{"compound": "InGaAs2", "space_group": "No. 123", "method": "RPA@r2SCAN", "excess enthalpy over a mechanical mixture of Fm-3m InAs and Fm-3m GaAs [meV atom⁻¹]": 46.62}